Calculated properties

- NbV2Pd3 (P4/mmm): GGA-PBEsol ρλ figure of merit for basal-plane transport 6.863 10⁻¹⁶ Ω m², out-of-plane (c-axis) ρλ product 7.970 10⁻¹⁶ Ω m², isotropic Poisson ratio (VRH) 0.306, polycrystalline longitudinal elastic wave velocity v_l 5.918 km s⁻¹, v_t (polycrystal) 3.130 km s⁻¹, elastic Debye temperature θ_D 428.8 K
- MgScGe₂ (P4/mmm): GGA-PBEsol ρλ figure of merit for basal-plane transport 8.132 10⁻¹⁶ Ω m², out-of-plane (c-axis) ρλ product 11.36 10⁻¹⁶ Ω m², isotropic Poisson ratio (VRH) 0.332, polycrystalline longitudinal elastic wave velocity v_l 4.826 km s⁻¹, v_t (polycrystal) 2.420 km s⁻¹, elastic Debye temperature θ_D 308.1 K